DFT results

Calculations on Ca2Zn12Al5 in R-3m with r²SCAN yield a computed energy band gap of 0.00 eV.
With r²SCAN, we obtain for PuPa2Ce3N6 in C2/m a formation energy of -1.75 eV/atom.
With r²SCAN, we obtain for AcNaO2 in I41/amd an electron effective mass in the ab plane of 0.44 m_0 and a me* along c of 0.32 m_0.
With r²SCAN+rVV10, we obtain for the 193Ir Mössbauer spectrum of CsAg2IrCl8 in P-1 an Ir Mössbauer isomer shift with respect to iridium metal of -1.27 mm/s.
Calculations on IrMg2H5 in I4mm with r²SCAN yield an Ir 5d PDOS per atom integrated over occupied states of 8.3, an iridium 5d band centre (filled states only, valence band top at zero) of -4.46 eV, a H 1s PDOS per atom integrated over occupied states of 1.3 and a hydrogen 1s band centre (filled states only, valence band top at zero) of -6.28 eV.
With r²SCAN, we obtain for Bi2Au15Ca2 in R-3m a reflectance at a wavelength of 450 nm of 54 %, a reflectance at a wavelength of 550 nm of 63 %, a reflectance at a wavelength of 633 nm of 68 % and a reflectance at a wavelength of 650 nm of 69 %.
With r²SCAN, we obtain for AuAsSe in P1 a computed energy band gap of 0.00 eV.
Calculations on Ir2NiCo in I-4m2 with r²SCAN yield a computed Eg^SOC of 0.00 eV.
With r²SCAN+U, we obtain for Mn2Ba3O5F2 in I4/mmm a net magnetic moment μ of 0.00 μB per atom.
Calculations on Fe2RhPd5 in Pbam with r²SCAN yield a Fe local moment of 3.51 μ_B and a Rh local moment of 1.00 μ_B.
With r²SCAN, we obtain for Zr3VSe6 in R-3 a Zr 4d PDOS per atom integrated over occupied states of 2.9, a V 3d PDOS per atom integrated over occupied states of 3.8, a band center ε_3d − EF of occupied V states of -1.94 eV, a Se 4p PDOS per atom integrated over occupied states of 4.6 and a band center ε_4p − EF of occupied Se states of -3.90 eV.
With r²SCAN, we obtain for BaIn6Ge2 in P4/mmm a Ba 5p PDOS per atom integrated over occupied states of 6.0, a band center ε_5p − EF of occupied Ba states of -13.87 eV, an In 5s PDOS per atom integrated over occupied states of 1.3, a band center ε_5s − EF of occupied In states of -4.53 eV, an In 5p PDOS per atom integrated over occupied states of 1.7 and a band center ε_5p − EF of occupied In states of -3.57 eV.